| Compound | Symmetry | System | Method | Remark | Result |
|---|---|---|---|---|---|
| a single Zn adatom on Si(111), with one H on each top Si atom | - | - | r2SCAN+rVV10 | this method missed its lab check on barriers | minimum activation energy for surface diffusion by hopping 0.013 eV |
| a-InGaZnO4 (cooling rate 270 K/ps) | - | O atom (bonded to 1 In, 1 Ga and 2 Zn; 2.76 Å from the defect) at an O vacancy holding one H (charge -1; as H on metal; the missing O was bonded to 1 In, 1 Ga and 2 Zn; nearest metals Ga at 1.9 Å, Zn at 2.1 Å, In at 2.3 Å, Ga at 2.4 Å and Zn at 2.5 Å) | HSE06 on r2SCAN geometries | such values missed their lab check; a learned potential made the glass; metals trap two of the electrons, and in HSE06 such forms are almost never as stable as charge +1; the sign means little, as η is near 1 | ¹⁷O quadrupolar coupling constant C_Q -3.46 MHz |
| Mo | Im-3m | freestanding (100) thin film (t = 2.37 nm), 15 atomic layers, 300 K, current along [011] | PBEsol on rescaled r2SCAN geometries | not checked against measurements | G_ball/W 25.7 G₀/nm; ballistic Landauer conductance per cross-sectional area G/A 0.848 ×10¹⁵ S/m²; area-normalized ballistic conductance relative to bulk 0.687; bulk-normalized conductivity (CRTA, same τ as bulk) 0.420 |
| Ti(OMe)4 adsorbed on β-Si3N4(0001) with 6.0 NH2 and 6.0 NH per nm² | - | coverage 0.67 per nm², intact | rev-vdW-DF2//r2SCAN+rVV10 | not checked against measurements; counts from the monomer, though the vapour can be largely dimers | adsorption energy (negative if bound) -0.76 eV |
| quartz (SiO2) | P3_221 | Pt interstitial, net spin 0 μB at charge 0 and 1 μB at charge -1 | HSE06 + one-dimensional multiphonon theory | one charge is never the lowest (negative U); one vibration describes it poorly; near or past the s-wave limit, so it only shows fast capture; such values missed their lab check badly, and real capture can be far faster | σ_n (direct multiphonon, 300 K, q = 0) 5.5e-15 cm²; σ_n (direct multiphonon, 150 K, q = 0) 1.8e-15 cm²; σ_n (direct multiphonon, 450 K, q = 0) 8.3e-15 cm²; nonradiative electron capture coefficient at 300 K, direct multiphonon emission, for a center initially in charge state 0 9.2e-08 cm³/s; activation energy of the electron capture cross-section near 300 K, charge state 0 0.03 eV |
| isolated slab of 6 cation layers cleaved from bulk α-Al2O3 (corundum, R-3c) along the (11-20) plane | - | indexed on a 4.8 × 4.8 × 13.0 Å cell, with 2 HF taken up on each face per 36 Å² cell | r2SCAN on r2SCAN+rVV10 geometries | not checked against measurements; sensitive to the arrangement of H | magnitude of the vacuum potential step across the slab 0.00 eV |
| Si(OH)(OtBu)3 adsorbed on bare Cu(111) | - | coverage 0.67 per nm², intact | vdW-DF2 | - | closest bonding distance of adsorbate O to surface Cu 2.31 Å |
| near-interface hydrogen interstitial in SiO2/4H-SiC(1-100) | - | 2.0 Å into the 4H-SiC from interface 1, bonded to 1 C + 1 Si at charge +1, bonded to 1 C at charge -1 | hybrid DFT (HSE06) | one site in one model; this method missed its lab check | isotropic Si-29 hyperfine coupling constant of the atom with the largest spin density, charge state 0 -499.4 MHz |
| amorphous 2:3:1 indium-gallium-zinc oxide | - | Ga atom (bonded to 5 O; 3.93 Å from the defect) at an O vacancy holding one H (charge +1; as H on metal; the missing O was bonded to 2 In and 1 Ga; nearest metals Ga at 1.7 Å, In at 2.1 Å, In at 3.3 Å, In at 3.5 Å and Ga at 3.6 Å) | DFT (r2SCAN) | not checked against measurements; a learned potential made the glass; without the cell's charged background, about 0.2 eV higher per unit of positive charge; with the core hole its sign may differ | initial-state Ga 1s core-level binding energy shift relative to the Ga average in the defect-free film 0.18 eV; initial-state ΔBE(Ga 1s) vs. the same atom without the defect -0.02 eV |
| gas-phase reaction Ru(acac)2(CO)2 + NH3 → Ru(NH2)(acac)(CO)2 + Hacac | - | acac: acetylacetonato | PBE0-D3(BJ) | not checked against measurements; the saddle lies below the separated products; a lower saddle may have been missed; the barrier from the reactants' complex may be much higher | single-step enthalpy of the transition state relative to separated reactants at 298 K 90.5 kJ/mol; Eyring activation entropy of one step at 298 K and 1 bar, with separated reactants as reference -142 J/(mol K) |
| isolated Fe adatom on the bare TiN(100) surface | - | - | r2SCAN+rVV10 | this method missed its lab check on metal adatoms; the program warned about an electronic state | adsorption energy referenced to the isolated gas-phase atom (negative if bound) -2.576 eV |
| Br adlayer on the mixed Hf/N-terminated HfN(100) surface | - | 1.03 nm² cell | r2SCAN+rVV10//rev-vdW-DF2 | not checked against measurements; a forced packing, past saturation; the program warned about an electronic state | E_f per adsorbate at 9.7 nm⁻² (average, referenced to Br2(g)) -2.50 eV |
| HfO2(-111) (monoclinic, hydroxylated, 2.3 terminal OH nm⁻² + 2.3 bridging OH nm⁻²) | - | surface O atom (bonded to 3 Hf; 1.2 Å below the surface's top heavy atom; one of 3 alike) | PBEsol ΔSCF on r2SCAN+rVV10 geometries | its lab check passed, but had no case like this | O 1s core ionization energy (vacuum-level reference, calibrated using one measured peak) 535.28 eV; O 1s core-level shift with respect to the substrate line -0.07 eV |
| Mn in place of Al at the 180° domain wall on (10-10) in wurtzite AlN | - | the zigzag inversion boundary IDB*, charge -1, one defect per 93 Å² of wall | r2SCAN+rVV10 | - | shortest manganese bond at the most stable domain-wall position 2.02 Å; Q_B(Mn), lowest-energy site at the wall 1.28 e; magnetic moment of Mn (at its best place at the wall) 4.25 μB; smallest Mn bond length, lower-energy domain 2.05 Å; Bader charge of Mn in its preferred domain 1.28 e; magnetic moment of Mn (in its preferred domain) 4.25 μB |
| SiH2N(C(CH3)(NCH3))(CH3)* → SiHN(C(CH3)(NCH3))(CH3)* + H* on the Ir(111) surface | - | - | rev-vdW-DF2 | this method missed its lab check; the saddle is mainly another motion than the bond's breaking | E_TS − E_IS, with the adsorbed reactant as initial state 0.02 eV |
| Ru(0001), with a quarter layer of O in hcp hollows (2×2) | - | etch step HF(g) → F (on 1 Ru) + H (on 1 O) (HF splitting its H-F bond, starting over Ru and O), 1.01 nm² cell | r2SCAN+rVV10 | - | net Bader charge on the reacting Ru atom at the saddle point 0.21 e; net Bader charge on the reacting O atom at the saddle point -1.09 e; net Bader charge on the reacting F atom at the saddle point -0.70 e; net Bader charge on the reacting H atom at the saddle point 0.67 e |